Simulation summary

crystal; symmetry; system; method; remark; result
CuCo5Se8; F-43m; -; PBEsol; -; density of states within about 0.4 eV of the Fermi energy 0.559 states/eV per atom
W3Zr5Si6Ge2; Pmm2; -; PBEsol; -; density of states within about 0.4 eV of the Fermi energy 0.487 states/eV per atom
MgTi11Si8; P4/m; (001) plane strained biaxially by +1.6%, remaining dimensions unchanged; LDA; -; density of states within about 0.4 eV of the Fermi energy 0.765 states/eV per atom
Sb; R-3m; -; PBE+D3(BJ); doubtful; "density of states within about 0.4 eV of the Fermi energy 0.424 states/eV per atom; energy relative to the R-3m phase 9.43 meV per atom"
Hf2WMo3N6; P3m1; [0001] axis strained by +1.6%, remaining dimensions unchanged; vdW-DF2; -; density of states within about 0.4 eV of the Fermi energy 0.419 states/eV per atom
MnFe2Ni9; P4/mmm; -; WC; -; "density of states within about 0.4 eV of the Fermi energy 0.837 states/eV per atom; spin polarisation of the electronic states near the Fermi level -32.27 %; largest local spin magnetic moment μ_spin 3.169 Bohr magnetons"
Nb2WMoS8; Pmm2; -; optB88-vdW; -; density of states within about 0.4 eV of the Fermi energy 0.434 states/eV per atom
Mn2Cd2N; Cmmm; -; PBE; -; "density of states within about 0.4 eV of the Fermi energy 0.602 states/eV per atom; largest local spin magnetic moment μ_spin 3.029 Bohr magnetons"
beta-Ag2Te; P21/c; (001) plane strained biaxially by +1.5%, remaining dimensions unchanged; PBEsol; -; "density of states within about 0.4 eV of the Fermi energy 0.147 states/eV per atom; E_strained − E_unstrained 4.506 meV per atom; avg. in-plane stress (+ = tension) 2.117 GPa"
Zr3CN2; C2/m; ordering with C2/m symmetry, 50% of pairs unlike; vdW-DF-cx; -; "density of states within about 0.4 eV of the Fermi energy 0.288 states/eV per atom; total energy minus that of the C2/m configuration in which 44% of pairs are unlike 0.693 meV per atom"
Hf5WN6; P4/mmm; -; SCAN; -; density of states within about 0.4 eV of the Fermi energy 0.355 states/eV per atom
Mn3SnO; R-3m; -; r2SCAN; -; "density of states within about 0.4 eV of the Fermi energy 0.513 states/eV per atom; largest local spin magnetic moment μ_spin 3.402 Bohr magnetons"
ZrTaNb4N6; P3m1; -; PBEsol; -; density of states within about 0.4 eV of the Fermi energy 0.250 states/eV per atom
V2CoIrSi8; R3m; -; PW91; -; density of states within about 0.4 eV of the Fermi energy 0.471 states/eV per atom
CoAgGa; P3m1; spin-polarized, FM; vdW-DF-cx; -; "density of states within about 0.4 eV of the Fermi energy 0.842 states/eV per atom; spin polarisation of the electronic states near the Fermi level -47.87 %; largest local spin magnetic moment μ_spin 1.100 Bohr magnetons"
La7Ni3; P63mc; -1% equibiaxial strain in (10-10); PBE; -; "density of states within about 0.4 eV of the Fermi energy 1.161 states/eV per atom; E_strained − E_unstrained 1.111 meV per atom; avg. in-plane stress (+ = tension) -0.528 GPa"
Ta5NbN6; R3; pressure: 6 GPa; PBE; -; density of states within about 0.4 eV of the Fermi energy 0.247 states/eV per atom
CrSi; P63/mmc; collinear AFM, moments changing sign from one (11-20) plane to the next; PBEsol; -; "density of states within about 0.4 eV of the Fermi energy 0.893 states/eV per atom; largest local spin magnetic moment μ_spin 1.237 Bohr magnetons"
Hf3Zr4C2N5; I4mm; (001) plane strained biaxially by +1.6%, remaining dimensions unchanged; PBEsol; -; "density of states within about 0.4 eV of the Fermi energy 0.271 states/eV per atom; E_strained − E_unstrained 11.93 meV per atom; avg. in-plane stress (+ = tension) 9.932 GPa"
AuAg12In3; Pmmm; -; r2SCAN; -; density of states within about 0.4 eV of the Fermi energy 0.281 states/eV per atom
LaPt2B; P6222; -; PBEsol; -; density of states within about 0.4 eV of the Fermi energy 0.328 states/eV per atom
Al2B4N5P; P3m1; -; PBE+D3(BJ); -; density of states within about 0.4 eV of the Fermi energy 0.172 states/eV per atom
InSb4AlN6; P3m1; on the lattice of InGa4AlN6; r2SCAN; -; density of states within about 0.4 eV of the Fermi energy 0.197 states/eV per atom
V2O5; Pmma; fixed Ta2O5 cell; LDA; -; density of states within about 0.4 eV of the Fermi energy 0.222 states/eV per atom
Cu2Cd2N; P4/mmm; -; PBEsol; -; density of states within about 0.4 eV of the Fermi energy 0.354 states/eV per atom
ordered PtGe0.25Si0.75; Pmc21; [010] axis strained by +2%, remaining dimensions unchanged; r2SCAN; doubtful: the average over energy may be far from the value at the Fermi level itself, and can even change the other way; density of states within about 0.4 eV of the Fermi energy 0.248 states/eV per atom
V2HfMoSe8; Cmmm; -; LDA; -; "density of states within about 0.4 eV of the Fermi energy 0.764 states/eV per atom; spin polarisation of the electronic states near the Fermi level 11.95 %; largest local spin magnetic moment μ_spin 0.721 Bohr magnetons"
GaSb11; Cm; -; LDA; doubtful; density of states within about 0.4 eV of the Fermi energy 0.328 states/eV per atom
Hf3NbO8; P4/mmm; -; PBE; doubtful; density of states within about 0.4 eV of the Fermi energy 0.308 states/eV per atom
Mo2SeTe3; Pm; +1% biaxial strain in the (001) plane; rev-vdW-DF2; -; "density of states within about 0.4 eV of the Fermi energy 0.376 states/eV per atom; E_strained − E_unstrained 2.196 meV per atom; avg. in-plane stress (+ = tension) 1.474 GPa"
Ga3N2P; P63mc; -; PBE; -; density of states within about 0.4 eV of the Fermi energy 0.062 states/eV per atom
HfSi3C2Ge2; P3m1; -; LDA; -; density of states within about 0.4 eV of the Fermi energy 0.271 states/eV per atom